Computed values

Task: estimate the ωB97X-D3(BJ) result for the gas-phase abstraction Rh(MeCp)(chd) + O → Rh(cyclo[C(CH2)CHCHCHCH])(chd) + OH (chd: 1,3-cyclohexadiene).
Answer: Hirshfeld atomic charge of rhodium in product 1 0.33 e, interatomic distance R(O-H) of the newly created bond in the second product 0.98 Å, Mayer bond order of the new O-H bond in the second product 0.99 and Hirshfeld charge of the oxygen atom in the second product -0.17 e